Simulation summary

Crystal, Symmetry, Method, Result
Mo₂N₃, "P6₃/mcm, hexagonal", r²SCAN, ΔH_f -0.38 eV/atom
CrCl₂F, "Immm, orthorhombic", r2SCAN+U+rVV10, interlayer slip barrier per unit area 4.53 meV/Å^2